Calculated properties

compound	space group	method	result
monoclinic CaGeSi	C2/m	r2SCAN	states at the Fermi level 0.18 per eV per atom
scheelite ZrGeO$_{4}$	-	GW (G₀W₀@r2SCAN)	calculated band gap 6.33 eV